Calculated properties

Calculations on Co₃Pt (C2/m) with r2SCAN yield an average Bader charge of Co of 0.25 e and an average Bader charge of Pt of -0.76 e.

With r2SCAN+U+rVV10 shifted to the HSE06 gap, we obtain for NaVI₄ (P1̄) a refractive index for 589 nm light polarised at an angle of 24° to the a-axis of 1.98, a 589 nm refractive index along an indicatrix axis inclined at 33° to b of 2.15 and a refractive index (589 nm, 28° from c) of 2.35.

With r2SCAN, we obtain for Cs3NaOs2O8 (P-3m1) an E_form of -1.5 eV/atom.

Calculations on CoMnO₃ (C2/m) with r2SCAN+U shifted to the HSE06 gap yield a refractive index for 589 nm light polarised at an angle of 8° to the a-axis of 2.87, a refractive index at 589 nm for light polarized along b of 3.13 and a refractive index (589 nm, nearly ⊥ ab plane) of 3.26.

With r2SCAN shifted to the HSE06 gap, we obtain for Rb₂K₃TlF₆ (C2/m) a long-wavelength limit of the optical refractive index n∞ of 1.54, an electronic part of the relative permittivity (εel) of 2.36, a real part of the complex refractive index at 589 nm of 1.55, a long-wavelength refractive-index anisotropy of 0.013, a birefringence (λ = 589 nm) of 0.017 and an Abbe value of 41.

With r2SCAN+U+rVV10, we obtain for TlSnVI₆ (P312) a density of states effective mass for electrons of 4.3 m0, a NC (300 K) of 2.3e+20 cm⁻³, a gap to the next-higher conduction band in the same spin channel of 2.02 eV, a hole eff. mass of 5.1 m0, a valence band DOS mass of 7.1 m0 and an effective density of states in the valence band at 300 K of 4.7e+20 cm⁻³.

With r2SCAN, we obtain for Sm₂Co₁₅Ga₂ (R3̄m) (remark: 4f moments left out) a fractional change in magnetic moment per fractional change in volume of 0.68 and a K of 157 GPa.

Calculations on HfTa₂Nb₂ (R3̄m) with r2SCAN yield a free-carrier plasma energy without interband screening of 5.29 eV, a smallest principal Drude plasma energy ħω_p of 4.92 eV, a lowest plasmon excitation energy of 19.98 eV, a plasmonic quality factor −ε1/ε2 at 633 nm of 0.72, a percentage of solar radiation absorbed by an opaque slab of 32 % and a daylight transmittance of a 10 nm film of 38 %.

Calculations on Sc3CuZn2 (Cmmm) with r2SCAN yield an E_form of -0.4 eV/atom.

Calculations on CsLiAuSb (R3m) with r2SCAN+rVV10 yield an Au–Sb nearest-neighbor distance of 2.76 Å, a Li–Sb nearest-neighbor distance of 2.76 Å and a Cs–Li nearest-neighbor distance of 3.33 Å.

With r2SCAN, we obtain for CoPt₅Cu₄ (P4/mmm) a DOS at EF with SOC of 0.69 per eV per atom and a cohesive energy including spin-orbit coupling of 4.74 eV/atom.

With r2SCAN, we obtain for CeZrTaN₃ (P2₁/m) an interband ε2 averaged over 800–2500 nm of 31.